First-principles data

At the optB88-vdW//rev-vdW-DF2 level, the elementary step Ir(CH$_{2}$CHCH$_{2}$)$_{2}$* + * → Ir(CH$_{2}$CHCH$_{2}$)(CH$_{2}$CHCH)* + H* on Ir(111) (remark: the same calculation in rev-vdW-DF2 missed its lab check; the barrier may be far too high, as the path may not begin at the reactant's lowest pose) shows an E$_{a}$ from the adsorbed reactant of 0.75 eV. According to RPBE//rev-vdW-DF2, the elementary step SiF$_{2}$(CH$_{3}$)$_{2}$* + * → SiF(CH$_{3}$)$_{2}$* + F* on Ru(0001) (remark: DFT didn't follow the whole path; the reactant is unbound in this method, so this means little) has an E$_{a}$ from the adsorbed reactant of 1.25 eV. According to r²SCAN+rVV10//rev-vdW-DF2, the reaction Ni(acac)* → Ni* + acac* on Si-terminated NiSi2(111) (acac: acetylacetonate) (remark: the same calculation in rev-vdW-DF2 missed its lab check; the barrier may be far too high, as the path may not begin at the reactant's lowest pose; an earlier saddle may be higher) has an E$_{a}$ from the adsorbed reactant of 0.77 eV. According to RPBE//rev-vdW-DF2, Al–ligand bond cleavage in Al(N(CH$_{3}$)$_{2}$)* to give Al* + N(CH$_{3}$)$_{2}$* on Mo(111) has an E$_{a}$ from the adsorbed reactant of 0.33 eV. According to rev-vdW-DF2, H atom transfer from adsorbed AlH(CH$_{3}$)$_{2}$I to the Al-terminated Al$_{3}$Ta(110) surface, leaving Al(CH$_{3}$)$_{2}$I* (remark: this method missed its lab check; the saddle is mainly another motion than the bond's breaking) has an E$_{a}$ from the adsorbed reactant of 0.48 eV. At the r²SCAN+rVV10//rev-vdW-DF2 level, H atom transfer from adsorbed Ti(C$_{2}$H$_{5}$)Cl$_{3}$ to the Al-terminated Al$_{3}$Ti(110) surface, leaving Ti(C$_{2}$H$_{4}$)Cl$_{3}$* (remark: the same calculation in rev-vdW-DF2 missed its lab check; may include the slab's own magnetism; the program warned about an electronic state; further bonds break past the saddle) shows an E$_{a}$ from the adsorbed reactant of 0.90 eV. At the rev-vdW-DF2 level, the reaction CH$_{3}$O* → HCHO* + H* on Ru/Si-terminated CsCl-type RuSi(110) (remark: this method missed its lab check) shows an E$_{a}$ from the adsorbed reactant of 1.05 eV. At the r²SCAN+rVV10//rev-vdW-DF2 level, the elementary step CH$_{3}$C(O)NCH* + * → CH$_{3}$C(O)NC* + H* on Co(0001) (remark: the same calculation in rev-vdW-DF2 missed its lab check) shows an E$_{a}$ from the adsorbed reactant of 0.60 eV.